Simulation summary

freestanding (0001)-oriented film of wurtzite GaN (P63mc, 7 cation layers thick), 2×2 cell, with 3 × (OH⁻ added on the positive face and H⁺ added on the negative face), doped with 1 Sc for Ga per 35 Å² cell, dopants in the outermost cation layer at the polarization's positive face
functional: r2SCAN+rVV10
remark: not checked against measurements
mean CN_eff(Sc): 5.4
mean Sc–ligand bond length: 2.173 angstrom
average Bader effective charge of Sc: 2.07 e
average change in host bond vectors far from the dopant sites: 0.00 angstrom